compound; symmetry; system; functional; remark; result
trigonal BaSi2; #164; point defect Ba_i⁰, 54-atom host supercell; PBE; -; near-Fermi-level density of states (DOS, window half-width ≈ 0.4 eV) 0.393 states/eV per atom
Ga4PbSi; R3m; Sn substituting for Ga (site 3 of 4), 25% Sn; LAK; -; near-Fermi-level density of states (DOS, window half-width ≈ 0.4 eV) 0.430 states/eV per atom
TiGeSi; #43; point defect Al_Si, 1 out of 12; r2SCAN; -; near-Fermi-level density of states (DOS, window half-width ≈ 0.4 eV) 0.355 states/eV per atom
NbSiC2; P63mc; neutral H interstitial, 32-atom cell; revPBE; doubtful: the average over energy may be far from the value at the Fermi level itself, and can even change the other way; near-Fermi-level density of states (DOS, window half-width ≈ 0.4 eV) 0.390 states/eV per atom
GeSi2C2Sn; #156; point defect v_Sn⁰, 24-atom host supercell; r2SCAN; -; near-Fermi-level density of states (DOS, window half-width ≈ 0.4 eV) 0.223 states/eV per atom
Fe5Ni3B4; #6; -; PBE; -; "near-Fermi-level density of states (DOS, window half-width ≈ 0.4 eV) 0.746 states/eV per atom; spin polarization around the Fermi energy -32.03 %; largest local spin magnetic moment μ_spin 1.995 μ_B; mixing energy relative to Ni2B and Fe2B in the I4/mcm structure 42.86 meV/atom"
V2NbN3; #189; -; TPSS; -; near-Fermi-level density of states (DOS, window half-width ≈ 0.4 eV) 0.282 states/eV per atom
TaNb4N5; P-6m2; C substituting for N (site 3 of 3), 20% C; LDA; -; near-Fermi-level density of states (DOS, window half-width ≈ 0.4 eV) 0.323 states/eV per atom
Pd3Au2CuSn6; #164; -; PBE; -; near-Fermi-level density of states (DOS, window half-width ≈ 0.4 eV) 0.403 states/eV per atom
Sr2Sc2CAs2; P-6m2; P substituting for C, 1 in 4; r2SCAN; -; near-Fermi-level density of states (DOS, window half-width ≈ 0.4 eV) 0.281 states/eV per atom
PbSiSe3; #160; point defect Ga_Pb, 25% Ga doping; rev-vdW-DF2; -; near-Fermi-level density of states (DOS, window half-width ≈ 0.4 eV) 0.148 states/eV per atom
Ge5Si2C; #156; point defect C_Si⁰ (site 1 of 2), 32-atom host supercell; GFN1-xTB (tight binding); -; near-Fermi-level density of states (DOS, window half-width ≈ 0.4 eV) 0.161 states/eV per atom